Calculated properties

At the HSE06 level, In on Ge's site in diamond-cubic Ge (Fd-3m) (in its lowest form at each charge) shows a defect relaxation volume in charge state -1 at EF = E_VBM of 11.6 Å³, a ΔV_rel (q = -1, EF = EC) of 3.5 Å³, a strain derivative of the defect formation energy, dE_f/dε, for biaxial tension in the (001) plane, q = -1, EF at the VBM of -68 meV/% and a formation energy change per unit tensile strain under [110] uniaxial stress, q = -1, EF at the valence band maximum of -33 meV/%.
At the B3LYP-D4/C-PCM level, the first transition state in the aqueous cleavage of the Si-N bond of Si(NH2)3-NHSi(NH2)3 (a cluster model of silicon nitride) by HF with H3O⁺ (3 further explicit waters, etchant at 1 mol/L, its parts already together, associative path; at this point: Si-F forms) shows an internuclear distance of the scissile Si–N bond to the leaving group of 1.716 Å, an imaginary frequency magnitude of 148 cm^-1, a length of the partially formed Si-F bond of 2.338 Å and an attack angle relative to the bond to the leaving group of 80 °.
At the ωB97X-D3(BJ) level, gaseous NiBr2⁺ (doublet, rearranged, cation of: nickel dibromide) (remark: a ground state's spin is unsure) shows a minimum Ni-Br distance of 2.268 Å and a Br–Ni–Br angle of 74 °.
At the r2SCAN level, interfacial Mn at coincident Cu(111)/w-AlN(0001) (Al-terminated) (on the most strongly compressed Cu site, 0.72 nm²/solute, 13:9 matched surface cells, rotated 13.9°, AlN strained by -2.2%/-2.2%) (remark: not checked against measurements; an idealized interface, with no sites tried inside the AlN) shows an energy change on moving the solute from a substitutional site in bulk Cu to the segregation site of 0.09 eV.
According to LC-ωPBE-D3(BJ)/SMD//B3LYP-D4, aqueous-phase H3PO4 attack cleaving the Hf–N linkage of the Hf(OH)3-NHHf(OH)3 cluster representing an oxidized hafnium nitride surface (with 3 extra explicit water molecules and 1 M etchant, route where the new group first attaches to the metal) (remark: this method missed its lab check; the change with temperature is unreliable; rough, as its top isn't a saddle; the metal has fewer neighbors than in many solids, so may react far more easily than its film; the metal may hold too few waters; ωB97M-V's barriers on metals are below measured ones; forms with a further bridge, which can be much lower, were left out) has a base-10 logarithm of the per-bond Eyring rate in s⁻¹ at 80 °C and an etchant concentration of 1 mol L⁻¹ of 2.4 and a base-10 logarithm of the per-bond Eyring rate in s⁻¹ at 160 °C and an etchant concentration of 1 mol L⁻¹ of 4.4.
According to HSE06, O-site Si (SiO) in hafnia (#137) (atoms exchanged with reservoirs of the pure elements) (remark: an unsure finite-size correction; not checked against measurements) has a formation energy for EF in the middle of the band gap of 1.46 eV, a q minimizing the formation energy E_f(q) at EF = Eg/2 above the VBM of 6 e and a defect formation energy ΔHD,q (q = +6, EF = EV) of -17.48 eV.
According to r2SCAN, tetragonal (P42/nmc) ZrO2 with Ga on 6.25% of the cation sites and V on 6.25% of the cation sites (stress-free, one quasi-random Zr28Ga2V2O64 cell) (remark: not checked against measurements; the tetragonal cell is distorted, and is tetragonal only on average) has a theoretical band-gap energy (counting any defect levels) of 2.89 eV.
According to ωB97M-V//ωB97X-D3(BJ), the gas-phase dissociation CF3COOH⁺ → CF2C(O)OH⁺ + F (parent molecule: trifluoroacetic acid) (remark: not checked against measurements) has an energy change on dissociation at 0 K of 2.48 eV.
According to r2SCAN + SOC + Boltzmann transport with a constant mean free path, SrNi5P3 (Cmcm) (r2SCAN structure, axes a < c < b) (remark: the same calculation in r2SCAN missed its lab check; a component's sign depends on the scattering that is assumed) has a low-field ordinary Hall constant at 295 K for a field applied along the a direction (positive if hole-like) of -0.030 ×10⁻¹⁰ m³/C, an ordinary RH at 295 K (H ∥ b, low-field limit, negative if electron-like) of -0.959 ×10⁻¹⁰ m³/C, a RH (ordinary, B → 0, B ∥ c, T = 295 K, negative if electron-like) of 2.52 ×10⁻¹⁰ m³/C and an ordinary Hall coefficient R0 in the weak-field limit at 295 K, averaged over directions (negative for electron-like carriers) of 0.512 ×10⁻¹⁰ m³/C.
According to PBEsol ΔSCF on r2SCAN+rVV10 geometries, a surface Mg atom (bonded to 5 O, and to F of the adsorbate; 1.1 Å below the adsorbate-free surface's top heavy atom; one of 3 alike) beside reacted HF (split into F (on Mg) and H2O (with OH from the slab, with no bond to the surface)) on hydroxyl-terminated MgO(111) with 13.1 bridging OH groups per square nanometer (adsorbate coverage of 1.09 per nm²) (remark: its lab check passed, but had no case like this; its calibration, in a metal, may not carry over; other products may be lower) has a Mg 2p3/2 BE (vs. E_vac of the adsorbate-free surface, one-point calibration to experiment) of 51.64 eV.
At the TASK on r2SCAN geometries level, tellurium-doped P6₃mc GaN with 2.08% substitution on the nitrogen sublattice (9.2×10²⁰ dopant atoms/cm³) (periodic charge-neutral doping, pristine r2SCAN lattice constants, SOC not included) (remark: not checked against measurements) shows a band velocity renormalization v/v_undoped at the Fermi surface (corrected for Brillouin-zone folding) of 0.97, a spectral weight of the unfolded band at the Fermi surface of 87 %, a Te-projected weight of the band at EF of 0.5 % and a projection of the pristine host band onto the atom the dopant replaces, at the Fermi surface of 1.3 %.
At the RPBE//rev-vdW-DF2 level, boron-assisted abstraction MoO2F2* + B* → MoO2F* + BF* on Mo(110) precovered with 23.2 B per nm² (surface cell area 1.12 nm²) (remark: it binds differently on the clean surface) shows a ΔETS relative to the clean surface (gas-phase reference for both) of 2.07 eV.
According to transition-state theory on optB88-vdW//r2SCAN+rVV10, the reaction [C4H9O3P]H* + Hf(NMe2)4 → [C4H9O3P]Hf(NMe2)3* + HNMe2 (Hf(NMe2)4 = tetrakis(dimethylamido)hafnium) at a full inhibitor layer of butylphosphonic acid (bound by BuPO3H2 → PC4H10O3* + ½ H2; 5.6 per nm²), less one molecule per cell, on clean TiN(100) surface (A = 1.78 nm², P = 10 Pa) (remark: not checked against measurements; an unconfirmed saddle; with estimated vibrations) has an activation energy of the reaction from the adsorbed state, from the local Arrhenius slope at 250 °C of 1.62 eV, a log10 k_fwd (k_fwd in s⁻¹, adsorbed reactant) at 250 °C of -7.8, a log kb (base 10, backward reaction, s⁻¹) at 250 °C of 12.8 and a decadic logarithm of the reaction probability per incident molecule at 250 °C of -20.2.
At the PBEsol ΔSCF on r2SCAN+rVV10 geometries level, a surface Al atom (bonded to 3 N, and to C of the adsorbate; 0.1 Å below the adsorbate-free surface's top heavy atom) beside reacted SiMe3Cl (split into C3H9Si (on Al and N) and Cl (on Al)) on clean AlN(10-10) surface (adsorbate coverage of 1.08 per nm²) (remark: its lab check passed, but had no case like this; other products may be lower) shows an Al 2p3/2 binding energy shift relative to the substrate peak of 0.59 eV.
According to ωB97M-V//ωB97X-D3(BJ), the SnHBr⁺ + Br dissociation pathway of isolated SnHBr2⁺ (remark: not checked against measurements) has an energy change on dissociation at 0 K of 2.84 eV.
At the transition-state theory on rev-vdW-DF2//r2SCAN+rVV10 level, the reaction Ru(EtCp)(dmpd) → C14H19Ru* + H* (by C-H scission; Ru(EtCp)(dmpd) = (2,4-dimethylpentadienyl)(ethylcyclopentadienyl)ruthenium) at a full inhibitor layer of trimethoxy(propyl)silane (bound by Si(nPr)(OMe)3 → SiC6H15O3* + ½ H2; 1.9 per nm²) on pristine Ru(0001) (A = 1.57 nm², P = 10 Pa) (remark: not checked against measurements; a product has no bond to the surface, and might desorb; an unconfirmed saddle; with estimated vibrations) shows a log kb (base 10, backward reaction, s⁻¹) at 250 °C of 7.5.
At the HSE06 on r2SCAN geometries level, an O atom (bonded to 2 In and 1 Ga; 3.16 Å from the defect) (the lower in coupling of 2 such) at interstitial H (charge +1; as a hydroxyl; nearest metals In at 2.7 Å, In at 2.8 Å, In at 2.9 Å, In at 2.9 Å and In at 3.0 Å) in amorphous In-Ga-Zn oxide (In:Ga:Zn = 2:3:1) (remark: such values missed their lab check; a learned potential made the glass) shows a ¹⁷O quadrupolar coupling constant C_Q of 5.64 MHz.
At the harmonic transition-state theory on rev-vdW-DF2 level, HCHO* → CH2* + O* on Ir(111) precovered with 13.6 F/nm² (surface cell area 1.03 nm²) (remark: this method missed its lab check on clean surfaces' barriers; the barrier may be too high, as the path starts above the reactants' lowest state) shows a log₁₀ of the forward rate constant kf (s⁻¹) at 200 °C of -3.4, a log₁₀ of the forward rate constant kf (s⁻¹) at 300 °C of -0.7, a log₁₀ of the forward rate constant kf (s⁻¹) at 400 °C of 1.3 and a base-10 logarithm of the per-site reverse rate constant in s⁻¹ at 300 °C and unit coverages of 11.3.
At the r2SCAN+rVV10//rev-vdW-DF2 level, the reaction Al(CH3CH(CH3)O)(N(CH3)2)* → Al(N(CH3)2)* + CH3CH(CH3)O* on Al-terminated γ-TiAl(110) (remark: this method puts whole depositions too far uphill; the slab's lower magnetic state isn't used) shows a reaction energy at infinite separation of the adsorbed species of 0.61 eV.
At the PBEsol ΔSCF on r2SCAN+rVV10 geometries level, a C atom (in C6H18N3Si; bonded to 3 H and N; one of 6 alike) of reacted SiH(NMe2)3 (split into C6H18N3Si (on Co and Si) and H (on Co)) on Si-terminated bare CoSi2(111) surface (outermost trilayer Si-Co-Si) (adsorbate coverage of 0.91 per nm²) (remark: its lab check passed, but had no case like this; other products may be lower) shows a C 1s binding energy (referenced to the Fermi level, calibrated to one measured line) of 285.89 eV.
At the r2SCAN + Landauer transport level, the Σ41 (540)[001] symmetric tilt grain boundary in CsCl-type RhAl (remark: this method missed its lab check on pure metals' clean boundaries; a lower structure may exist) shows a specific resistance (resistance × area) of 1.60 fΩ m², a mean reflection coefficient for electrons of 40.1 % and a Landauer–Büttiker conductance per unit area of 0.2506 ×10¹⁵ S/m².
According to HSE06, an O vacancy in the near-interface region of amorphous Al2O3 on (001)-oriented bixbyite In2O3 (7.3 Å into the bixbyite In2O3 from interface 1, total charge 0, reaction: the O vacancy + H2 → 2 H on its cations) (remark: one path at one site in one model; an end point may not be fully relaxed; may include a change elsewhere in the stack; not checked against measurements) has an ETS − EFS of 1.43 eV.
At the LDA level, perovskite SrSnO3 ((110) film at 0% biaxial strain, space group P-1, pseudocubic axes a ≤ b, single domain at 0 K and fixed strain) (remark: not checked against measurements; functionals give different space groups) shows a min. principal dielectric constant (static) of 14.9, an intermediate principal static relative permittivity of 16.5 and a max. principal static k-value of 17.0.
According to B3LYP-D4/C-PCM with 12 explicit outer waters, aqueous [Ba(HO2)(H2O)8]⁺ (capped square antiprismatic, singlet, ligand bound by 1 O, protonated at O; ligand, in any protonation state: peroxide) has an average Ba–O bond distance to the ligand of 2.793 Å, a mean bond length ⟨Ba–Ow⟩ of 2.914 Å, a number of H-bonds donated to outer-shell waters of 15 and a H-bond count with outer waters (solute as acceptor) of 8.
According to B2GP-PLYP-D3(BJ)//ωB97X-D3(BJ), the gas-phase reaction e + HCOOH → HOCO + H⁺ + 2e (parent molecule: formic acid) (remark: this method's mean absolute error is over its lab check's limit) has a 0 K thermochemical threshold energy of 17.73 eV.
At the HISS level, near-interfacial V_O defect with one N atom added, a-SiO2 on a-InGaZnO4, model #2 (2.3 Å deep in a-InGaZnO4, measured from interface 1) (remark: one site in one model; shallow levels aren't counted; includes a wider rearrangement of the stack) shows a stable charge state at the VBM of amorphous InGaZnO4 of 3 e and a defect charge state with the Fermi level at the conduction band edge of amorphous InGaZnO4 of -1 e.
According to r2SCAN-D4/SMD//B3LYP-D4, the reaction HF + Si(OH)3(NHSiF3) → SiF4 + Si(OH)3(NH2) in aqueous solution (1 M undissociated species in pure water, implicit solvent only) (remark: checked against only a few measurements; the continuum hydrates HF too weakly) has a reaction Gibbs energy ΔrG at 25 °C of -48.9 kJ/mol.
At the transition-state theory on HSE06-D3(BJ)//r2SCAN+rVV10 level, the ligand transfer F* + SnCl4 → Cl* + SnFCl3, which hands Cl to a top Zn atom (originally bonded to 4 F and 1 O) on fluorinated wz-ZnO(10-10), 11.9 F nm⁻² (1.34 nm² surface cell) (remark: r2SCAN+rVV10 missed its lab check on barriers; a higher saddle may lie on the way; much of the barrier may be the way back from a partly reacted state; the products lie above the transition state; the surface is metastable, as it has a lower form) shows a log10 of the rate of passing over the activation barrier in s⁻¹ per available site, gas reactant at 1 Torr, 150 °C of 3.6, a log10 of the rate of passing over the activation barrier in s⁻¹ per available site, gas reactant at 1 Torr, 250 °C of 3.0, a log10 of the rate of passing over the activation barrier in s⁻¹ per available site, gas reactant at 1 Torr, 350 °C of 2.6, a log10(k/s⁻¹) from the adsorbed state at 150 °C of 5.9, a log10(k/s⁻¹) from the adsorbed state at 250 °C of 7.1 and a log10(k/s⁻¹) from the adsorbed state at 350 °C of 8.0.
According to r2SCAN+rVV10, polar Pca2₁ ZrO2 containing Sc on 6.25% of cation sites together with compensating O-site vacancies on 1.56% of O sites ((001) epitaxial film, biaxial strain of 0%, alloy modelled by one Zr30Sc2O63 SQS, spatially uniform switching by oxygen transit through the metal planes, via Pbcm) has a transition-state cell volume normalised by the number of cation sites of 33.19 Å³ and a theoretical band-gap energy (at the transition state) of 3.69 eV.
According to PBEsol, anatase TiO2 with 1 In for Ti and 1 V for Ti in 8 formula units (lowest arrangement found, stress-free, space group Cmm2, the ideal anatase cell's axes a ≤ b) (remark: the same calculation in PBEsol on the r2SCAN+rVV10 structure missed its lab check) has an electronic contribution to the permittivity along a of 6.71, an ε^∞_bb of 6.36 and a c-axis electronic dielectric constant of 5.76.
At the RPBE//r2SCAN+rVV10 level, initially bare anatase TiO2(101), after replacing 2.6 O per nm² by S (1.16 nm² surface cell) shows a shift of the vacuum level from the unmodified surface, relative to the potential deep in the slab of 0.44 eV.
At the ωB97M-V//ωB97X-D3(BJ) level, the gas-phase dissociation nOctSH⁻ (in loosely held pieces) → CH3CH2CH2CH2CH2CH2CH2CHSH⁻ + H (parent molecule: 1-octanethiol) (remark: not checked against measurements; the ion is at best metastable) shows an energy change on dissociation at 0 K of 2.80 eV.